Calculated properties

According to PET-OMat-S+D3(BJ) (machine-learned potential), HfSSe (#156) has a lowest optical phonon at the zone centre (negative if imaginary) of 99.66 cm⁻¹.

According to PET-OMAD-S (machine-learned potential), NiSi2 (Fm-3m) (-2.4% uniaxial strain along [001], other dimensions held) has a lowest optical phonon at the zone centre (negative if imaginary) of 321.9 cm⁻¹.

According to SevenNet-0 (machine-learned potential), Cr4C3N (#221) (remark: not the ground state) has a lowest optical phonon at the zone centre (negative if imaginary) of -111.1 cm⁻¹.

At the PBE level, ordered SnS0.5Te0.5 (#123) shows a lowest optical phonon at the zone centre (negative if imaginary) of -118.9 cm⁻¹.

According to MACE-MPA-0 (machine-learned potential), NiCuAl2 (P4/mmm) (+2% biaxial strain in the (001) plane) has a lowest optical phonon at the zone centre (negative if imaginary) of 133.0 cm⁻¹.

At the EAM (force field) level, TiTaNi4 (#216) shows a lowest optical phonon at the zone centre (negative if imaginary) of 83.10 cm⁻¹.

According to r2SCAN, LaYSc2O6 (#123) has a lowest optical phonon at the zone centre (negative if imaginary) of -206.0 cm⁻¹.

At the GFN1-xTB (tight binding) level, ordered InP0.5As0.5 (#115) (+4.5% axial strain in the [001] direction) shows a lowest optical phonon at the zone centre (negative if imaginary) of 37.94 cm⁻¹.

According to PET-OMAD-S (machine-learned potential), Hg2AsBr (#156) has a lowest optical phonon at the zone centre (negative if imaginary) of 41.93 cm⁻¹.

According to PET-OMat-S (machine-learned potential), Ta3MoO6 (#146) has a lowest optical phonon at the zone centre (negative if imaginary) of 123.1 cm⁻¹.

At the PET-OMat-S (machine-learned potential) level, ZrSi5C2Ge4 (#8) shows a lowest optical phonon at the zone centre (negative if imaginary) of 44.44 cm⁻¹.

According to SevenNet-0 (machine-learned potential), Tl2Ga2P2SbAs (Pmm2) (remark: doubtful: it relaxed to a cell whose proportions differ from the given one's by over 8%) has a lowest optical phonon at the zone centre (negative if imaginary) of 27.41 cm⁻¹.

At the rigid-ion Morse (force field) level, ordered MgSn0.5Ge0.5O3 (#146) (under 4 GPa pressure) shows a lowest optical phonon at the zone centre (negative if imaginary) of 185.6 cm⁻¹.

At the PBE level, Y2O2Se (P-3m1) (+2% uniaxial strain along [0001]) shows a lowest optical phonon at the zone centre (negative if imaginary) of 127.8 cm⁻¹ and a mean electronic relative permittivity of 5.569.

According to PET-OMAD-S (machine-learned potential), PbSi4C5 (#156) has a lowest optical phonon at the zone centre (negative if imaginary) of 76.46 cm⁻¹.

According to PBEsol, In2AlSbAs2 (P3m1) (-0.8% biaxial strain in the (0001) plane) has a lowest optical phonon at the zone centre (negative if imaginary) of 29.91 cm⁻¹.